Within HSE06, missing O atom with N added, near the boundary of amorphous Al2O3 on amorphous InGa3Zn2O8 (within non-crystalline Al2O3, 1.2 Å from interface no. 1) (remark: one site in one model; shallow levels aren't counted; the passivant doesn't stay bonded at the defect; includes a wider rearrangement of the stack; a more oxidized form may be more stable; a charge that is stable in HSE06 wasn't tried in r2SCAN) is found to have an energetically favored charge state with the Fermi level at the top of the valence band of amorphous InGa3Zn2O8 of 5 e.
Within r2SCAN, N_O + H near the interface of amorphous HfO2 on amorphous InGa3Zn2O8 (within non-crystalline InGa3Zn2O8, 2.3 Å from interface no. 1) (remark: one site in one model; shallow levels aren't counted; the passivant doesn't stay bonded at the defect; includes a wider rearrangement of the stack; a more oxidized form may be more stable; its depth differs with its charge) is found to have an energetically favored charge state with the Fermi level at the top of the valence band of amorphous InGa3Zn2O8 of 6 e and an equilibrium defect charge in the n-type limit, E_F = E_C of amorphous InGa3Zn2O8 of 0.00 e.